r²SCAN gives Ga₅InZn [P4/mmm] a mean Bader basin volume (Zn) of 14.9 Å³, a mean Bader basin volume (In) of 25.5 Å³ and a mean Bader basin volume (Ga) of 19.0 Å³.
r²SCAN+rVV10 predicts that AuLaCaTe₃ [P2₁/m] has a mean Bader basin volume (Ca) of 15.3 Å³, a mean Bader basin volume (La) of 22.6 Å³, a mean Bader basin volume (Au) of 24.8 Å³ and a mean Bader basin volume (Te) of 42.3 Å³.
r²SCAN gives Cr₆BC₃ [Amm2] a mean Bader basin volume (Cr) of 8.9 Å³, a mean Bader basin volume (B) of 10.0 Å³ and a mean Bader basin volume (C) of 9.6 Å³.
r²SCAN gives In5Ga2 [P-1] a mean Bader basin volume (In) of 26.5 Å³ and a mean Bader basin volume (Ga) of 21.5 Å³.
r²SCAN+rVV10 gives C₁₀H₁₀Cl₂N₂O₂ [P2₁] a mean Bader basin volume (C) of 9.4 Å³, a mean Bader basin volume (H) of 6.3 Å³, a mean Bader basin volume (O) of 15.0 Å³, a mean Bader basin volume (N) of 12.2 Å³ and a mean Bader basin volume (Cl) of 30.4 Å³.
r²SCAN+U predicts that CrO₅P [P1̄] has a mean Bader basin volume (Cr) of 6.8 Å³, a mean Bader basin volume (P) of 2.7 Å³ and a mean Bader basin volume (O) of 14.6 Å³.
r²SCAN gives Ga₉Co₂ [P2₁/c] a mean Bader basin volume (Co) of 13.3 Å³ and a mean Bader basin volume (Ga) of 15.6 Å³.
r²SCAN gives IrRuTiMg [F4̄3m] a mean Bader basin volume (Mg) of 4.7 Å³, a mean Bader basin volume (Ti) of 9.0 Å³, a mean Bader basin volume (Ru) of 20.2 Å³ and a mean Bader basin volume (Ir) of 24.1 Å³.
r²SCAN gives SnRbH₃ [Pnma] a mean Bader basin volume (Rb) of 29.8 Å³, a mean Bader basin volume (Sn) of 34.0 Å³ and a mean Bader basin volume (H) of 13.7 Å³.
r²SCAN+rVV10 gives C₆H₄Cl₂O₂S [P2₁/c] a mean Bader basin volume (C) of 8.4 Å³, a mean Bader basin volume (H) of 5.9 Å³, a mean Bader basin volume (O) of 13.5 Å³, a mean Bader basin volume (S) of 24.5 Å³ and a mean Bader basin volume (Cl) of 30.7 Å³.
r²SCAN predicts that AlAgCa₂ [P4/mmm] has a mean Bader basin volume (Ca) of 15.1 Å³, a mean Bader basin volume (Ag) of 34.5 Å³ and a mean Bader basin volume (Al) of 37.0 Å³.
r²SCAN predicts that Sn₇Co₂La₃ [Cmmm] has a mean Bader basin volume (La) of 23.6 Å³, a mean Bader basin volume (Co) of 16.4 Å³ and a mean Bader basin volume (Sn) of 27.6 Å³.
r²SCAN gives MgGaF5 [C2221] a mean Bader basin volume (Mg) of 4.6 Å³, a mean Bader basin volume (Ga) of 6.5 Å³ and a mean Bader basin volume (F) of 13.1 Å³.
r²SCAN+rVV10 gives SnY₃Te₂ [Immm] a mean Bader basin volume (Y) of 17.2 Å³, a mean Bader basin volume (Sn) of 42.6 Å³ and a mean Bader basin volume (Te) of 41.2 Å³.
r²SCAN+rVV10 gives La5SnBi4 [I4/m] a mean Bader basin volume (La) of 25.4 Å³, a mean Bader basin volume (Sn) of 46.2 Å³ and a mean Bader basin volume (Bi) of 46.9 Å³.
r²SCAN+rVV10 gives SiTeI [C2/m] a mean Bader basin volume (Si) of 15.2 Å³, a mean Bader basin volume (Te) of 43.2 Å³ and a mean Bader basin volume (I) of 47.5 Å³.
r²SCAN gives TiScSb [I4/mmm] a mean Bader basin volume (Sc) of 12.8 Å³, a mean Bader basin volume (Ti) of 15.5 Å³ and a mean Bader basin volume (Sb) of 35.4 Å³.
r²SCAN+rVV10 gives Gd₂BaCl₈ [C2/m] a mean Bader basin volume (Ba) of 26.4 Å³, a mean Bader basin volume (Gd) of 15.8 Å³ and a mean Bader basin volume (Cl) of 26.8 Å³.
r²SCAN+rVV10 predicts that AuCeFrSe₃ [Cmcm] has a mean Bader basin volume (Fr) of 40.8 Å³, a mean Bader basin volume (Ce) of 19.2 Å³, a mean Bader basin volume (Au) of 24.2 Å³ and a mean Bader basin volume (Se) of 33.2 Å³.
r²SCAN predicts that In₁₂Mn [Im3̄] has a mean Bader basin volume (Mn) of 16.6 Å³ and a mean Bader basin volume (In) of 25.6 Å³.
r²SCAN+rVV10 gives C₁₄H₁₇BrN₂ [P2₁] a mean Bader basin volume (C) of 10.8 Å³, a mean Bader basin volume (H) of 5.8 Å³, a mean Bader basin volume (N) of 13.3 Å³ and a mean Bader basin volume (Br) of 38.7 Å³.
r²SCAN+rVV10 predicts that AuNaTe [P6₃/mmc] has a mean Bader basin volume (Na) of 9.9 Å³, a mean Bader basin volume (Au) of 30.5 Å³ and a mean Bader basin volume (Te) of 36.7 Å³.
r²SCAN gives Al₂PtNi [P4/mmm] a mean Bader basin volume (Ni) of 15.9 Å³, a mean Bader basin volume (Pt) of 25.7 Å³ and a mean Bader basin volume (Al) of 5.6 Å³.
r²SCAN+U+rVV10 predicts that MnBaBr₄ [I4₁/amd] has a mean Bader basin volume (Ba) of 27.3 Å³, a mean Bader basin volume (Mn) of 15.1 Å³ and a mean Bader basin volume (Br) of 42.8 Å³.